DFT results

Within LDA, In3AlAs3Sb [Pmm2] (at 1.5 GPa) is found to have an atomic volume of 26.9 A^3/atom.

Fe7Mn [Fm-3m, No. 225] was studied in HSE06 (remark: without LO-TO splitting), where its highest optical phonon frequency at Γ equals 312 1/cm.